Simulation summary

Formula  Space group  Case  Theory  Remark  Result
CaFe2Ga  Pmma  -  r2SCAN + SOC  -  magnetic anisotropy constant K 0.34 MJ/m³; magnetic anisotropy energy (MAE) 0.077 meV per magnetic atom; anisotropy field Ba 1.2 T; magnetic hardness parameter κ 0.88; theoretical maximum energy product 111 kJ/m³
Ba5Au2O2  C2/m  197Au Mössbauer spectrum  r2SCAN+rVV10  -  quadrupole splitting (QS) at the Au site 1.53 mm/s; zz component of the Au electric-field-gradient tensor in its principal axis system 13.2 ×10²¹ V/m²; EFG asymmetry (Au) 0.77
CsFePuS₃  #11  -  r2SCAN+rVV10  -  number of 5p electrons per cesium atom in filled states 6.0; centre of gravity of the occupied Cs 5p states with respect to the Fermi energy -9.12 eV; number of 3d electrons per iron atom in filled states 6.4; centre of gravity of the occupied Fe 3d states with respect to the Fermi energy -3.53 eV; number of 6d electrons per plutonium atom in filled states 2.1; number of 5f electrons per plutonium atom in filled states 5.3
FeB2  P63/mmc  -  r2SCAN + SOC  -  orbital moment μL of Fe for spins parallel to the c axis 0.006 Bohr magnetons; mL(Fe) with spins along the a direction 0.006 Bohr magnetons
Mg₂TaN₃  #12  tantalum on the magnesium site, 2d position, fractional coordinates 0, 0.5, 0.5, optimal growth conditions for forming this defect  r2SCAN with HSE06 band edges  further charges may be stable  formation energy (charge +1, Fermi level at VBM) -0.98 eV; formation energy (charge 0, Fermi level at VBM) 1.15 eV
CuV₂O₆  #15  300 K  r2SCAN  -  single-grain lattice thermal conductivity κl (a axis, 100 nm grain) 2.8 W/(m·K); lattice thermal conductivity along the b axis within a single 100 nm grain 2.5 W/(m·K); c-axis lattice thermal conductivity of a single 100 nm grain 3.4 W/(m·K)
V₂WCo₉  #160  -  r2SCAN + SOC  -  orbital moment μL of W for spins parallel to the c axis 0.004 Bohr magnetons; mL(W) with spins along the a direction 0.004 Bohr magnetons
K(110)/rock salt-type SrO(001) interface  -  -  r2SCAN+rVV10  this method failed a lab check: a work of adhesion's change between two substrates  Young–Dupré contact angle 54 °
VCr₂Ir₅  #71  -  r2SCAN + SOC  -  magnetic anisotropy constant K 0.17 MJ/m³; magnetic anisotropy energy (MAE) 0.057 meV per magnetic atom
R-3m NaInSe2(01-12) on C2/c Bi2Se3O10(100)  -  -  r2SCAN+rVV10 with HSE06 band edges  this method missed its lab check  band offset CBM(film) − CBM(substrate) -0.57 eV
Ti₅AuSb₃  #193  197Au Mössbauer parameters  r2SCAN  -  quadrupole splitting (QS) at the Au site -0.66 mm/s; zz component of the Au electric-field-gradient tensor in its principal axis system -6.22 ×10²¹ V/m²; EFG asymmetry (Au) 0.00
In₃AlN₄  #8  oxygen substitutional on nitrogen, 2a site (0.43, 0, 0.1), in equilibrium with the host's decomposition products  r2SCAN with HSE06 band edges  further charges may be stable  formation energy (charge 0, Fermi level at VBM) 0.21 eV
Mn(SO₄)₂  #2  -  r2SCAN+U+rVV10  -  conduction-band effective mass 4.90 m_0
Ca₂MgO₃  #164  -  r2SCAN  -  polaron-renormalised hole mass 3.7 m_0
NaLi₄Ag₃F₁₂  #204  -  r2SCAN  -  Dsw 15 meV Å²; exchange stiffness A 0.05 pJ/m
Ca₂Mn₂Si₂C  #12  -  r2SCAN + SOC  -  orbital magnetic moment of manganese with spins along the b axis 0.008 Bohr magnetons; orbital magnetic moment of carbon with spins along the b axis -0.003 Bohr magnetons; mL(Mn) with the spin axis along [0.24 0 1] 0.006 Bohr magnetons; mL(C) with the spin axis along [0.24 0 1] -0.004 Bohr magnetons